Simulation summary

r²SCAN predicts that InP [F-43m] (in biaxial tension in (100), equal strains in the plane, free along its normal) has a strain energy (at 12% biaxial strain) of 166.0 meV/atom, a strain energy (at 14% biaxial strain) of 216.9 meV/atom, a strain energy (at 16% biaxial strain) of 272.4 meV/atom, a strain energy (at 18% biaxial strain) of 331.5 meV/atom, a strain energy (at 20% biaxial strain) of 392.8 meV/atom and a strain energy (at 22% biaxial strain) of 455.0 meV/atom.
r²SCAN predicts that Ge [Fd-3m] (in uniaxial strain normal to (100), lateral lattice held) has a strain energy (at 1.2% tensile strain) of 1.3 meV/atom, a strain energy (at 3% tensile strain) of 7.9 meV/atom, a strain energy (at 6% tensile strain) of 30.6 meV/atom, a strain energy (at 9% tensile strain) of 66.3 meV/atom, a strain energy (at 12% tensile strain) of 113.1 meV/atom and a strain energy (at 15% tensile strain) of 169.5 meV/atom.